Simulation summary

[DFT-PBEsol] GaInSc2Mg2C4 [#121] (remark: doubtful: the cell and its end members may not have kept one structure): enthalpy of mixing ΔH_mix from the P-4m2 end members MgScInC2 and MgScGaC2 = 5.404 meV per atom